Simulation summary

According to r²SCAN and r²SCAN+rVV10, Tl2Te3 (No. 15) has a static dielectric constant ε_0 of 65.5.
At the r²SCAN and PBEsol+U level, Ba2Ag2CoO2Se2 (I4/mmm) shows a static dielectric constant ε_0 of 19.8.
At the r²SCAN and HSE06 level, AgZrF6 (P-1) shows a static dielectric constant ε_0 of 8.8.
At the r2SCAN level, YOF (No. 14) shows a static dielectric constant ε_0 of 9.9.
According to r²SCAN and r²SCAN+rVV10, BiSb3Te6 (R-3m) has a static dielectric constant ε_0 of 130.0.
At the r2SCAN level, CsMnO4 (No. 62) shows a static dielectric constant ε_0 of 5.7.
According to r2SCAN, Ag2GeS3 (Cmc21) has a static dielectric constant ε_0 of 10.3.
At the r2SCAN level, Nd2Pt2O7 (Fd-3m) shows a static dielectric constant ε_0 of 15.4.